Cu16ZnGa6TiB8S32 (space group P-4) was studied in r2SCANh, where its volume equals 16 Å³ per atom.
Within DFT-r2SCAN, Al₉Mn₃Sc₂ (space group Cmcm) is found to have a volume of 16 Å³ per atom.
Within DFT-r2SCAN, the (101) surface of Y2Zn4ThO4S5 (space group P-4m2) is found to have an E_surf of 0.9 J/m^2.
Within DFT-HSE06, Sn4B2O11 (space group P2/c) is found to have a calculated minimum vertical gap between the valence and conduction bands of 3.41 eV and a calculated band-gap energy (incl. SOC) of 3.29 eV.
Zn2SI2 (space group P3m1) was studied in r2SCAN+rVV10, where its calculated band gap equals 0.6 eV.
Within DFT-r2SCAN, LaPt4Hg (space group Cmmm) is found to have a modulus of rigidity of 51 GPa and a Young's modulus of 137 GPa.
Within r2SCAN+D4, ClNbTe (space group C2/m) is found to have a net magnetization of 0.0 μB per atom.
In₁₄N₉ (space group I4̄m2) was studied in r2SCAN+rVV10, where its net magnetization equals 0.0 μB per atom.